Formula & Space group & System & Theory & Result \\
\hline
tetragonal Cu$_4$CsS$_3$ & P4/mmm & keeping the RbCu$_4$S$_3$ lattice & DFT (r2SCAN) & mean NN distance 2.447 angstrom; ⟨d⟩ from the Cs site to its 20 NNs 3.708 angstrom \\
Cd3ICl5 & - & sheet & DFT (PBEsol) & mean NN distance 2.663 angstrom; vertical distance between the top and bottom atoms 3.236 angstrom; lattice parameter along the a axis 6.721 angstrom; ⟨d⟩ from the Cd site to its 6 NNs 2.685 angstrom \\
Fe5W3 & Im-3m & on the lattice of Mo5W3 & DFT (PBE) & mean NN distance 2.743 angstrom; ⟨d⟩ from the Fe site to its 8 NNs 2.743 angstrom \\
rhombohedral Mo$_3$W & R$\bar{3}$m & +2.4% axial strain along [1$\bar{1}$00] at fixed cross-section & DFT (PBE) & mean NN distance 2.746 angstrom; d$_{min}$(W–first shell) 2.746 angstrom; distance from tungsten to the furthest atom in its first coordination sphere 2.802 angstrom \\
cubic Ga$_4$ZnMgO$_8$ & F$\bar{4}$3m & keeping the MgZnAl$_4$O$_8$ lattice & DFT (PBEsol) & mean NN distance 1.910 angstrom; ⟨d⟩ from the Ga site to its 6 NNs 1.947 angstrom \\
Mg3AsH3 & Pm-3m & on the lattice of Mg3PH3 & DFT (PBEsol) & mean NN distance 2.394 angstrom; ⟨d⟩ from the As site to its 6 NNs 2.394 angstrom \\
orthorhombic Ta$_3$CN$_2$ & Amm2 & biaxially strained by +1.5% in the (010) plane, cell otherwise fixed & DFT (PBEsol) & mean NN distance 2.102 angstrom; d$_{min}$(N–first shell) 2.043 angstrom; distance from nitrogen to the furthest atom in its first coordination sphere 2.198 angstrom \\
SnZrS$_2$Se$_2$ & - & 2D sheet, in-plane strain: -1.5%, biaxial & DFT (PBE) & mean NN distance 2.594 angstrom; vertical distance between the top and bottom atoms 3.256 angstrom; d$_{min}$(S–first shell) 2.507 angstrom; distance from sulfur to the furthest atom in its first coordination sphere 2.783 angstrom \\